DFT results

| crystal | symmetry | system | theory | remark | electron affinity [eV] | experiment |
|---|---|---|---|---|---|---|
| AuInSe2 (gold indium selenide) | R3m, No. 160 | (11-20)-oriented surface, 8.6-Å-thick slab | DFT (PBE) | - | 4.18 | - |
| BiSbI6 | P312, No. 149 | 2D form, 2 ML | r2SCAN+D3(BJ) | - | 3.93 | - |
| Zr4N4Cl3Br | - | sheet | r2SCAN+D3(BJ)-ATM | doubtful | 4.53 | - |
| TiO2 (titanium oxide) | Pnma, No. 62 | (001)-oriented surface, 9.0-Å-thick slab | TPSS | - | 3.84 | TiO2 (phase not stated): electron affinity = 4 eV |
| Al6Se5S | - | sheet | DFT (PBE) | - | 3.88 | - |
| γ-GaSe | R3m | sheet, 2 layers | PBEsol+D3(BJ) | - | 3.86 | GaSe (phase not stated): electron affinity = 3.35 eV |
| scheelite HfGeO4 | - | (101)-oriented surface, 8.8-Å-thick slab | r2SCAN meta-GGA | - | 2.55 | - |
| GeSb2Se2Te2 | - | sheet | revTPSS | doubtful | 4.12 | - |
| GaBSb2 | R3m | (11-20) surface, 4.0 Å film | DFT (PBE) | - | 4.11 | - |
| ordered Sn0.5Si0.25Ge0.25Se2 | - | 2D form | DFT (PBE) | - | 5.57 | - |
| ordered In0.2Ga0.8As | R3m, No. 160 | (11-20)-oriented surface, 4.1-Å-thick slab | DFT-LDA | - | 3.77 | - |
| Pb3S2Se | Immm, No. 71 | (010)-oriented surface, 12.0-Å-thick slab | r2SCAN+rVV10 | - | 3.10 | - |